First-principles data

Task: estimate the DFT-PBE result for aluminium sulphide [R-3] (fixed Cr$_2$S$_3$ cell).
Answer: lowest zone-center optical phonon frequency (negative if imaginary) 168.4 cm^-1

Q: What does PBE+D3(BJ) give for As4SSe3I4 [Pm] (remark: doubtful)?
A: The hole effective mass m$_h$* harmonically averaged over directions is 1.968 m_0.